DFT results

formula & space group & system & experiment & method & remark & surface energy [J/m²] \\
\hline
AuCuSn$_8$ (0 1 0) & C222 & film thickness 17.4 Å & - & DFT (r2SCAN) & doubtful: it includes the strain energy of another functional's geometry & 0.41 \\
CaBe$_2$Ge$_2$ (1 0 0) & P4/nmm & film thickness 8.1 Å & - & DFT (LDA) & doubtful: it includes the strain energy of another functional's geometry & 1.34 \\
wurtzite MgO (10$\bar{1}$0) & P6$_3$mc & film thickness 5.7 Å & MgO (Fm-3m): mean surface energy 1 J/m² (298 K, in vacuum) & DFT (LDA) & doubtful: it includes the strain energy of another functional's geometry & 1.44 \\
NaO3Br & P213 & (001) surface, 6.7 Å film & - & DFT (PBE) & doubtful: it includes the strain energy of another functional's geometry & 0.23 \\
Sr$_3$CrN$_3$ (0001) & P6$_3$/m & film thickness 7.9 Å & - & DFT (PBEsol) & doubtful: it includes the strain energy of another functional's geometry & 0.75 \\
ZrO2 & P42/nmc & (100) surface, 9.0 Å film & ZrO2 (tetragonal, P42/nmc): mean surface energy 0.9 J/m² (powder, nanostructure, surface enthalpy, nanocrystalline, area from XRD crystallite size, oxide melt solution calorimetry) & MACE-MPA-0+D3(BJ) (machine-learned potential) & - & 1.64 \\
In$_2$CO (11$\bar{2}$0) & R3m & film thickness 5.5 Å & - & WC & doubtful: it includes the strain energy of another functional's geometry & 1.12 \\
PtNi3Al4 & P4/mmm & (110) surface, 10.2 Å film & - & DFT (PBEsol) & - & 1.63 \\